Computed values

Formula, Space group, Case, Functional, Remark, Result
Y5RuAl4, P4/mmm, -, PET-MAD-S 1.6 (machine-learned potential), -, bulk modulus K 67 GPa
Sc3NiCu2, Cmmm, -1.5% biaxial strain in the (001) plane, HSE06, -, theoretical band gap Eg 0.00 eV
Hf2AlC MAX phase, -, lattice parameters set to Hf2GaC values, r2SCAN, without LO-TO splitting, highest Γ-point phonon frequency 600 cm^-1
Ti2SSe2Te, P3m1, -, LDA, -, ΔHf -1.12 eV atom⁻¹
LiSn2I5, C2, +2% uniaxial strain along [100], PBEsol, without LO-TO splitting, highest Γ-point phonon frequency 214 cm^-1
Ba4PtP, "P2/m, #10", biaxially strained by +1% in the (010) plane, HSE06, -, theoretical band gap Eg 0.00 eV
Ba3PtO4, "I4/mmm, #139", -, PBEsol, without LO-TO splitting, highest Γ-point phonon frequency 631 cm^-1
tetragonal SnTiO3, -, -, HSE06+BSE, -, RI at 589 nm (incl. excitons) 2.707
Ca2Ga2S5, P-3m1, -, PET-OMAD-S+D3(BJ) (machine-learned potential), -, bulk modulus K 49 GPa
TiV5W2, "I4/mmm, #139", -, PET-MAD-S 1.6 (machine-learned potential), -, bulk modulus K 159 GPa
Y2In3Ga3N8, P3m1, -, r2SCAN, -, ΔHf -0.59 eV atom⁻¹
In4Sb3P, "Cm, #8", -, SevenNet-l3i5 (machine-learned potential), -, min. optical phonon freq. at Γ (imag. as negative) 31.88 cm^-1
BaSe2S, "P-42_1m, #113", -1% axial strain in the [100] direction, HISS, -, V/N 27.8 Å3/atom
CsScCdI6, "P312, #149", -, PET-MAD-S 1.6 (machine-learned potential), -, C44 4.75 GPa; Poisson's ratio (Hill) 0.324; longitudinal wave speed cL in a polycrystal 2.131 km s⁻¹; polycrystalline transverse sound velocity 1.086 km s⁻¹; Debye temperature from elastic wave velocities 99.65 K
Ni2AuAg3, "P4/mmm, #123", -, MACE-MPA-0 (machine-learned potential), -, ΔHf 0.19 eV atom⁻¹
HfNBr, Pmmn, -, r2SCAN+D3(BJ), -, highest phonon frequency at q = 0 for the cell used in the calculation 796.9 cm^-1
Rb2BiSbO4, "C2, #5", -1.5% axial strain in the [100] direction, r2SCAN, -, strain energy 0.514 meV/atom; stress along the uniaxial loading direction (positive for tension) -0.518 GPa
Cd4Zn2STe5, "P3m1, #156", -, HSE06, -, theoretical band gap Eg 1.04 eV
Ni3N, P6322, -, HSE12, -, theoretical band gap Eg 0.00 eV
Sn3S2Se4, "Cm, #8", biaxially strained by +0.5% in the (001) plane, PBEsol+D3(BJ), -, theoretical band gap Eg 0.68 eV
Hf2V2C3N, "Pmmm, #47", -, r2SCAN, -, V/N 10.8 Å3/atom
Lu2CN2O2, "P6_3/mmc, #194", -, PBEsol, -, C33 269.2 GPa; C44 11.21 GPa; Poisson's ratio (Hill) 0.398
Sc2NbVO7, "Cm, #8", -, TPSS, -, theoretical band gap Eg 0.85 eV
Bi2STeCl2, P3m1, +1% uniaxial strain along [0001], r2SCAN+D3(BJ), -, V/N 30.8 Å3/atom